DFT results

[r²SCAN] amorphous gallium zinc oxide with an atomic Ga:Zn ratio of 1:5, O atom (bonded to 4 Zn; 3.84 Å from the defect) at interstitial H (charge +1; as a hydroxyl; nearest metals Zn at 2.3 Å, Zn at 2.5 Å, Zn at 2.5 Å, Zn at 2.6 Å and Zn at 2.7 Å) (remark: not checked against measurements; a learned potential made the glass; without the cell's charged background, about 0.2 eV higher per unit of positive charge; with the core hole its sign may differ): O 1s binding energy shift in the initial-state approximation, relative to the O mean in the pristine film = -0.01 eV, O 1s BE shift (initial state only, same atom, defective minus pristine) = 0.11 eV
[r2SCAN-D4//ωB97X-D3(BJ)] pre-reaction complex for the gas-phase abstraction reaction Ta(CH3O)5 + OH → Ta(CH3O)4(HCHO) + H2O, doublet spin state (remark: not checked against measurements): enthalpy relative to the separated reactants at 298 K = -127.3 kJ mol⁻¹
[r2SCAN ΔSCF on r2SCAN+rVV10 geometries] α-cristobalite SiO2(101) with 4.9 single silanols per nm², surface O atom (bonded to Si, and to Y of the adsorbate; accepting an H bond from O; 0.3 Å below the adsorbate-free surface's top heavy atom) beside the adsorbed product of the step O-H* + Y(MeCp)3 → O-Y(MeCp)2* + MeCpH, coverage 0.61 per nm² (remark: its lab check passed, but had no case like this; the product may have lower forms): O 1s core ionization energy (relative to the vacuum level of the surface with no adsorbate, calibrated using one experimental peak) = 535.76 eV, ΔBE(O 1s) vs. the substrate peak = -2.21 eV, initial-state component of the O 1s binding energy shift with respect to the substrate line = -1.47 eV, final-state contribution to the O 1s core-level shift relative to the substrate peak = -0.74 eV
[r2SCAN+rVV10] (110) BaTiO3/BaSnO3 perovskite SL, 2 and 2 cation planes in turn, stress-free, space group Pma2, pseudocubic axes a ≤ b (remark: this method missed its lab check; the cell is polar, so this may be a frozen ferroelectric's response): frequency of the a-polarised soft phonon = 79 cm-1, wavenumber of the soft transverse optical phonon polarised along b = 79 cm-1, soft-mode frequency along the c axis = 142 cm-1, soft-mode dielectric strength normalised to the sum over all polar phonons (E ∥ a) = 0.16, relative contribution of the soft mode to the lattice dielectric constant along b = 0.16, soft-mode fraction of the ionic dielectric constant along c = 0.18
[r2SCAN+rVV10//rev-vdW-DF2] CH3 adsorbed on Si-terminated tetragonal WSi2(112) precovered with 4.8 CH per nm², 1.24 nm² cell (remark: the same calculation in rev-vdW-DF2 missed its lab check on clean surfaces; the surface itself rearranges): E_ads (negative if bound) = -2.95 eV, E_ads − E_ads(clean surface), positive if weaker = -0.08 eV
[DD-PBE0 on HSE06 geometries] zinc monoxide, Mg_Zn–Sn_Zn complex, charge +1, spin 1/2, about Cs symmetry, nucleus: O with 1 Mg at 2.02 Å, 1 Sn at 2.02 Å and 2 Zn at 2.05 Å, 2.02 Å from the atom with the most spin (remark: probably depends on the cell's size): isotropic ¹⁷O hyperfine constant A_iso = -132 MHz, anisotropic ¹⁷O hyperfine coupling constant b (A∥ = a + 2b) = -10.5 MHz, nuclear quadrupole coupling constant of ¹⁷O = -3.17 MHz, spin-up minus spin-down electron count in the atom's Voronoi cell = 0.079 electrons
[optB88-vdW//rev-vdW-DF2] Ni(dmap)2 adsorbed on Ni/Si-terminated NiSi(010) (axes b < a < c), dmap: 1-dimethylamino-2-propoxide (remark: the same calculation in rev-vdW-DF2 missed its lab check on binding energies; some starts fell apart, so it may be short-lived): Gibbs free energy change on adsorption (harmonic) at 200 °C and 10 Pa = -2.46 eV, Gibbs free energy change on adsorption (harmonic) at 300 °C and 10 Pa = -2.18 eV, Gibbs free energy change on adsorption (harmonic) at 400 °C and 10 Pa = -1.90 eV
[rev-vdW-DF2] reaction Rh(hfac)(CO)2* + O* → Rh(hfac)(CO)* + CO2* on Rh(111) precovered with 7.6 O per nm², 1.57 nm² cell, hfac: hexafluoroacetylacetonate (remark: the layer has a lower arrangement that the search missed; the layer rearranges into a higher form than its reference, and a lower one may exist; the search may have missed a lower arrangement of the layer; the barrier may be too low, as DFT didn't follow the whole path; DFT didn't follow the whole path): stretched Rh-C bond length in the TS geometry (bond breaking) = 2.15 Å, C···O distance in the TS geometry (bond making) = 1.83 Å, magnitude of the imaginary frequency at the transition state in the rigid-slab approximation = 344 cm-1, q_Bader(ads) at the TS = -0.67 e, zero-point energy contribution to the forward activation barrier = -0.04 eV
[r2SCAN with half a core hole] amorphous gallium zinc oxide with an atomic Ga:Zn ratio of 1:1, O atom (neighbours Ga at 1.84 Å (which has 4 O), Ga at 1.84 Å (4 O), Zn at 2.01 Å (4 O)), no defects, quench #8, broadening = 1 eV, energy calibrated to expt. ZnO peak (remark: not checked against measurements; a learned potential made the glass): maximum cross section σ_max of the sole O K-edge absorption peak = 1.53 Mb
[ωB97M-V/SMD//B3LYP-D4 with 12 explicit outer waters] formation of [Mn(C3H2O4)2(H2O)2]²⁻ from [Mn(C3H2O4)(H2O)4] and C3H2O4²⁻ with release of 2 H2O in aqueous solution, ligand, in any protonation state: malonate (remark: this method missed its lab check; the method's mean absolute error on like measurements is 2.5 log units): log stability constant (log₁₀ K) at 25 °C = 1.9, standard free energy of reaction (ΔG°_r, 25 °C) = -10.7 kJ mol⁻¹
[PBEsol on r2SCAN geometries] Ni2Si (Pnma), V migration by the vacancy mechanism, on Ni's site, paired with a vacancy of Ni, axes b < a < c, rich limits set by the pure elements or spontaneous vacancies, ignoring other compounds (remark: the same calculation in r2SCAN missed its lab check; diffusion in real samples may be far faster): Ni-rich activation energy for diffusion via equilibrium vacancies = 2.69 eV, Si-rich activation energy for diffusion via equilibrium vacancies = 1.76 eV
[rev-vdW-DF2] adsorbed NbCl5 reacting with adsorbed H to give adsorbed NbCl4 plus adsorbed HCl on the Si-terminated (10-12) surface of NbSi2 precovered with 9.8 H per nm², 1.53 nm² of surface per periodic cell (remark: this method missed its lab check on clean surfaces' barriers; the surface itself rearranges; the layer rearranges into a higher form than its reference, and a lower one may exist): activation barrier from reactants adsorbed at infinite separation = 1.69 eV, ΔΔE_TS (covered − clean, each vs. gas phase) = 0.88 eV
[HSE06-D3(BJ)//r2SCAN+rVV10] (11-20)-oriented α-AlF3, ligand transfer F* + BCl3 → Cl* + BFCl2, which hands Cl to a top Al atom (originally bonded to 5 F), simulation cell with a 1.39 nm² cross-section parallel to the surface (remark: r2SCAN+rVV10 missed its lab check on barriers; a lower path may exist): activation barrier relative to the adsorbed state = 0.34 eV, transition state energy with respect to the separated reactants = -0.86 eV, reverse barrier from the adsorbed products = 0.07 eV, overall activation barrier including product desorption (maximum energy increase from any state to a subsequent one) = 0.85 eV
[HSE] hexagonal lanthanum sesquioxide, Ge_La–O_i complex, +2 charge state, S = 1/2, symmetry close to C1: sum of Ge atomic spin populations = 0.00 electrons, sum of La atomic spin populations = 0.00 electrons, sum of O atomic spin populations = 1.00 electrons
[GGA-PBEsol] hexagonal cobalt metal (No. 194), (30-32) facet, vicinal, unreconstructed, terrace plane: (10-11), terrace termination: short d_12, edge termination: 2nd lowest PBEsol energy, min. CN: 6 (Co) (remark: not checked against measurements): WF = 4.7 eV; vs experimental value: Co (phase not stated): work function = 5 eV (clean surface in vacuum)
[optB86b-vdW] parallel AbC AbbA stacking of a GaSe-prototype AlSe layer on a HfSe2 layer, stacking notation starts at the bottom, capitals mark anions, common in-plane lattice imposed on the layers (remark: not checked against measurements; sensitive to the choice of valence shells): vertical distance between the nearest atomic planes of adjacent layers = 3.121 Å
[LAK with a full core hole on r2SCAN geometries] amorphous gallium zinc oxide with an atomic Ga:Zn ratio of 2:1, O atom (of a hydroxyl; neighbours Ga at 1.85 Å (which has 4 O), Ga at 1.87 Å (4 O); H at 1.053 Å; 1.05 Å from the defect) at interstitial H (charge +1; as a hydroxyl; nearest metals Ga at 2.2 Å, Ga at 2.4 Å, Ga at 2.6 Å, Ga at 3.1 Å and Zn at 3.3 Å), broadened by 1 eV, energy scale aligned to the experimental peak of ZnO (remark: not checked against measurements; a learned potential made the glass): cross section at the 1st of 2 maxima in the O K-edge NEXAFS spectrum = 0.91 Mb, O K-edge XAS peak cross-section (peak 2 of 2) = 1.56 Mb
[r²SCAN] a-InGaZnO4 (low density, 4.75 g/cc), Zn atom (bonded to 4 O; 3.77 Å from the defect) at an O vacancy holding one H (charge -1; as H on metal; the missing O was bonded to 3 In; nearest metals In at 1.7 Å, In at 1.7 Å, In at 2.2 Å, Zn at 3.1 Å and Zn at 3.3 Å) (remark: such values missed their lab check; a learned potential made the glass; it may ionize in a larger cell; metals trap two of the electrons, and in HSE06 such forms are almost never as stable as charge +1): ⁶⁷Zn NMR quadrupolar coupling parameter C_Q = 31.8 MHz, electric-field-gradient (EFG) asymmetry η = 0.46
[PBEsol ΔSCF on r2SCAN+rVV10 geometries] amorphous Al2O3 with 7.2 OH per nm², N atom (in C16H41N4Ta; bonded to C and Ta) of reacted Ta(NtBu)(NEt2)3 (turned into C16H41N4Ta (with H2 from the slab, on O)), coverage 0.45 per nm² (remark: not checked against measurements; one small patch, and a learned potential made the glass; the surface is metastable, as it has a lower form; other products may be lower): core-level N 1s binding-energy shift (relative to N bonded to C and Ta in gaseous Ta(NtBu)(NEt2)3) = -0.04 eV
[PBEsol ΔSCF on r2SCAN+rVV10 geometries] (OH + H)/Si0.5Ge0.5(100) (Si–OH and Ge–H on each dimer, alternate sides of the row), surface Si atom (bonded to O, Si and Ge, and to F of the adsorbate; 1.5 Å below the adsorbate-free surface's top heavy atom) beside reacted XeF2 (split into Xe (with no bond to the surface), F (on Ge) and F (on Si)), adsorbate coverage of 0.82 per nm² (remark: its lab check passed, but had no case like this; one random arrangement of the alloy; other products may be lower): Si 2p3/2 core ionization energy (relative to the vacuum level of the surface with no adsorbate, calibrated using one experimental peak) = 105.45 eV, ΔBE(Si 2p3/2) vs. the substrate peak = 1.69 eV
[GGA-PBEsol] adsorbate-free Mo(110), band of the rock of CH3 bonded to Mo and Si (mixed with the rock of CH3 bonded to Si; the higher in wavenumber of 2 such; one mode per cell) at the reacting site before the step F* + SiMe3* → SiMe3F (earlier: SiMe3F dissociates at its bond to F), cell covering 1.1 square nanometres (remark: not checked against measurements): per-cell infrared absorption intensity for light polarized normal to the surface = 29 km/mol
[r²SCAN] Zr at the (11-23)[1-100] symmetric tilt grain boundary in hcp Ru, one solute atom per 0.83 nm² (remark: not checked against measurements; the host has moments that may be an artifact): free surface segregation energy E_seg (bulk Ru substitutional reference, most stable site on either fracture surface, exothermic negative) = -1.84 eV
[HSE] magnesium monoxide, Al_Mg–Ti_Mg complex, charge 0, spin 3/2, about C2v symmetry, nucleus: Ti with 6 O at 2.23 to 2.24 Å, part of the defect and with the most spin (remark: transition-metal guests' couplings missed their lab check; the orbital term is left out, and may be large): dipolar hyperfine constant T for ⁴⁷Ti (A∥ = a_iso + 2T) = -0.97 MHz
[HSE] 2H-moly disulfide (No. 194), C_S–Re_Mo complex, 2H polytype, at the measured lattice, charge +1, Cs symmetry, local vibrational mode: the 3rd highest of 3: harmonic frequency ω = 612 cm-1
[PBEsol ΔSCF on r2SCAN+rVV10 geometries] (-111)-oriented monoclinic HfO2 after surface hydroxylation (2.3 × 10¹⁴ terminal and 2.3 × 10¹⁴ bridging OH groups/cm²), surface Hf atom (bonded to 6 O, and to N of the adsorbate; 1.8 Å below the adsorbate-free surface's top heavy atom) beside intact adsorbed SiH3(NMe2), adsorbate coverage of 0.76 per nm² (remark: its lab check passed, but had no case like this; less sure for a transition metal in a compound): ΔBE(Hf 4f7/2) vs. the substrate peak = 0.10 eV
[HSE06 on r2SCAN+rVV10 geometries] tetragonal (P42/nmc) Hf0.5Zr0.5O2 with Ba on 3.12% of the cation sites and compensating vacancies on 1.56% of the O sites, clamped to the polar phase's (001) plane at 0% biaxial strain, in its own lowest orientation, one quasi-random Zr16Hf15BaO63 cell (remark: not checked against measurements; the tetragonal cell is distorted, and is tetragonal only on average): E_HOMO − E_HOMO(polar Pca2_1 film), anion-aligned = -0.02 eV, E_CBM − E_CBM(polar Pca21 film), aligned at the anions = 0.16 eV
[PBEsol on HSE06 geometries] indium monophosphide, N_P–P_In complex, charge +1, spin 1/2, about C3v symmetry, nucleus: In with 1 N at 2.21 Å and 3 P at 2.56 to 2.58 Å, 2.21 Å from the atom with the most spin, mean of 3 alike (remark: this charge is never the stable one; the isotropic part lacks core polarization): A_iso(¹¹⁵In) = -133 MHz, axial hyperfine parameter b for indium-115 (with A∥ = a + 2b) = -2.22 MHz
[transition-state theory with Eckart tunneling on ωB97M-V//ωB97X-D3(BJ)] gas-phase ligand-exchange reaction TaHI4 + AlH3 → TaH2I3 + AlH2I (remark: not checked against measurements; in ωB97M-V at 300 °C it's limited by collisions, so only an upper bound; overstated, as the saddle lies below the reactants): log₁₀ reaction probability per collision (100 °C, high-pressure limit) = 0.0, log₁₀ reaction probability per collision (200 °C, high-pressure limit) = 0.0, log₁₀ reaction probability per collision (300 °C, high-pressure limit) = 0.0, log₁₀ reaction probability per collision (400 °C, high-pressure limit) = 0.0
[harmonic transition-state theory on rev-vdW-DF2] reaction RuCp2* → Ru(cyclo[CCHCHCHCH])(Cp)* + H* on Al/Ru-terminated RuAl(110) (remark: this method missed its lab check on barriers; an adsorbate's ring lies on the surface, and has nearly left its metal): log₁₀(k_−1/s⁻¹), reverse step, per site with θ = 1 for each reacting adsorbate, T = 300 °C = -6.5
[HSE] β-Si3N4 (P63/m), B on Si's site next to Ge on Si's site, charge 0, spin 1/2, about Cs symmetry, nucleus: Si with 4 N at 1.70 to 1.81 Å, 1.81 Å from the atom with the most spin: spin-up minus spin-down electron count in the atom's Voronoi cell = 0.002 electrons, l = 0 projected spin population in the atom's PAW sphere = -0.003 electrons, p contribution to the site's PAW-sphere spin magnetisation = -0.007 electrons, d-orbital spin population in the atom's PAW sphere = 0.005 electrons
[harmonic transition-state theory on optB88-vdW//rev-vdW-DF2] the reaction Ir(EtCp)(chd)* → Ir(cyclo[CH2CHCHCHCHCH])(EtCp)* + H* on Ir(111) precovered with 3.7 NH per nm², 1.61 nm² cell, chd: 1,3-cyclohexadiene (remark: the same calculation in rev-vdW-DF2 missed its lab check on clean surfaces' barriers; the layer has a lower arrangement that the search missed; the search may have missed a lower arrangement of the layer; any barrier to entering the layer is left out; may be too fast, as any rise to the separated fragments isn't counted): log10 of the reactive sticking probability at 300 °C, assuming no blocking by the layer = -3.3
[r2SCAN+rVV10] lone gallium atom on a free-standing one-layer InSe membrane with one missing Se atom in the top face, most stable binding configuration (remark: a lower state that displaces an atom of the sheet isn't counted): total spin magnetic moment = 1 μB